Computed values

Compound; Space group; System; expt.; Theory; Remark; Result
Mo4S5TeSe2; No. 6; -; -; r2SCAN meta-GGA; doubtful: it includes the strain energy of another functional's geometry; Mo4S5Se3–Mo4S5Te3 mixing energy (Pm endmembers as reference) 1.501 meV per atom
titanium dioxide (TiO2); No. 62; (010) surface plane, t_film = 7.5 Å; TiO2 (rutile, P42/mnm): electron affinity = 3.9 eV (approximate); PBE+U; -; E_vac − E_CBM 4.09 eV
Co3NiSi8; No. 69; Fe on the Co site (site 2 of 2), 1 out of 6; -; DFT (PBEsol); doubtful: it includes the strain energy of another functional's geometry; energy of substitution 0.41 eV
PbSnSTe; No. 160; -; -; PET-OMat-S (machine-learned potential); -; bulk modulus K 34 GPa
Sc2Ge2Te5; No. 164; neutral Cu interstitial, calculated in a cell of 36 atoms; -; rev-vdW-DF2; -; largest atomic shift in the host crystal 0.071 angstrom
ScGa3O6; No. 146; -; -; MACE-MPA-0 (machine-learned potential); -; average volume per atom 10.5 Å³ per atom
Ru2CoNiAl4; R-3m; -; -; r2SCAN meta-GGA; -; DOS within ~0.4 eV of EF 0.199 states/eV per atom
SnSi2Ge3; No. 44; -; -; r2SCAN meta-GGA; -; "a-axis length 4.046 angstrom; b 12.14 angstrom; unit-cell parameter c 5.737 angstrom; volumetric mass density 4.629 g/cm3; mean nearest-neighbour distance 2.432 angstrom; smallest separation between two non-hydrogen atoms 2.397 angstrom"